Computed values

Compound  Space group  Theory  Absorptive part of the interband relative permittivity at 3 eV  Absorptive part of the interband relative permittivity at 5 eV
lanthanum magnesium silicide LaMgSi  P4/nmm  r2SCAN  18  6.4